Calculated properties

| Compound | Symmetry | Case | Functional | Remark | Result |
|---|---|---|---|---|---|
| wolframite NiWO₄ | - | - | r²SCAN | - | mean electron mass 1.02 electron masses |
| CaPdBN | No. 129 | (110) biaxial strain, ε∥ = +3%, ε⊥ = 0 | HSE | doubtful | energy relative to the unstrained cell 20.36 meV/atom |